clean W(110), reaction MoO2Cl2 → MoO2Cl* + Cl* at a full inhibitor layer of acetic acid (bound by AcOH → C2H3O2* + ½ H2; 7.4 per nm²), 1.48 nm² cell
functional: optB88-vdW//r2SCAN+rVV10
remark: not checked against measurements; the inhibitors move aside, over an unknown barrier
final-state energy with products adsorbed, relative to reactants at infinite separation: 0.43 eV

clean Ir(111), reaction F* + H* → HF (ligand's removal by adsorbed hydrogen; following HF → F* + H*), 1.02 nm² cell
functional: rev-vdW-DF2//r2SCAN+rVV10
remark: not checked against measurements
reaction energy to the separated products: 0.07 eV
reaction energy to the adsorbed products, before desorption: -0.06 eV
desorption energy of the volatile product: 0.13 eV

reaction cyclo[C(CCH3)CCHCHCH]* → cyclo[CCCHCHCH]* + CH3C* on Si-terminated CoSi2(111)
functional: optB88-vdW//rev-vdW-DF2
remark: not checked against measurements
reaction energy with each species adsorbed separately: 0.83 eV

bare Ru(0001), reaction [C4H11O3P]* + Ru(dmbd)(CO)3 → [C4H11O3P]Ru(dmbd)(CO)2* + CO (Ru(dmbd)(CO)3 = tricarbonyl(2,3-dimethylbutadiene)ruthenium) at a full inhibitor layer of butylphosphonic acid (bound by BuPO3H2 → PC4H10O3* + ½ H2; 5.7 per nm²), less one molecule per cell,, 1.57 nm² cell
functional: rev-vdW-DF2//r2SCAN+rVV10
remark: not checked against measurements; a spectator ligand has slipped on or left its metal; the reference layer relaxed to a lower form
final-state energy with products adsorbed, relative to reactants at infinite separation: 2.59 eV
E(separated products) − E(separated reactants): 2.53 eV

scission of chemisorbed CHOH into adsorbed HCO and adsorbed H on CsCl-type RuSi(110) with Ru/Si termination
functional: RPBE//rev-vdW-DF2
remark: not checked against measurements
reaction energy with each species adsorbed separately: -0.03 eV

Al(CH₃CH(CH₂)CH₃)(Me-amd)* → Al(Me-amd)* + CH₃CH(CH₂)CH₃* on the Al/Sc-terminated Al₃Sc(111) surface, Me-amd: N,N'-dimethylacetamidinate
functional: rev-vdW-DF2
remark: this method puts whole depositions too far uphill
reaction energy with each species adsorbed separately: 0.46 eV

non-crystalline Al₂O₃, reaction Al-O + HCl → Al-Cl + H-O of one molecule with one Al-O bond, lowest found in a search over such bonds
functional: r2SCAN+rVV10
remark: this method missed its lab check on reaction energies; a learned potential made the glass; the search is unsure in glasses with a metal; the attacked bond doesn't fully break
ΔE_rxn (vs. free molecule + empty glass, negative = favourable): -0.48 eV

bond scission of adsorbed COOH that gives CO* and OH* on the Al-terminated (100) surface of RuAl
functional: rev-vdW-DF2
remark: not checked against measurements
reaction energy with each species adsorbed separately: -0.30 eV

amorphous SiO2 with 4.1 OH per nm², reaction ethanedithiol → C2H5S2* + H* (by S-H scission, opening one of the surface's Si-O bonds; ethanedithiol = 1,2-ethanedithiol), 1.45 nm² cell
functional: optB88-vdW//r2SCAN+rVV10
remark: not checked against measurements; one patch of a glass that a learned potential made; the slab has a lower form
final-state energy with products adsorbed, relative to reactants at infinite separation: -0.54 eV

MoOBr₃* → MoOBr₂* + Br* on the Mo/N-terminated β-Mo₂N(001) surface
functional: rev-vdW-DF2
remark: this method puts whole depositions too far uphill
reaction energy with each species adsorbed separately: 0.12 eV

surface reaction CH₃CH₂CH₂CH_ads → CH₃CH₂CH₂C_ads + H_ads on IrAl(110), Al/Ir termination
functional: rev-vdW-DF2
remark: not checked against measurements
reaction energy with each species adsorbed separately: -0.48 eV

elementary step SiFCH₃* → SiCH₃* + F* on the Si-terminated (011) surface of PtSi (axes b < a < c)
functional: r2SCAN+rVV10//rev-vdW-DF2
remark: not checked against measurements
reaction energy with each species adsorbed separately: -0.49 eV